La4BiAs2Te (Imma, No. 74) by DFT (r2SCAN) -> volume 32.6 Å³/atom
TiTaCo4Pt2 (Pmm2, No. 25) by BEEF-vdW -> volume 13.3 Å³/atom
Nb2Pt2Se5Te3 (P3m1, No. 156) by r2SCAN+rVV10 -> volume 24.0 Å³/atom
Ag3BiSe4 (I-42m, No. 121), -2.4% biaxial strain in the (001) plane by vdW-DF-cx -> volume 28.0 Å³/atom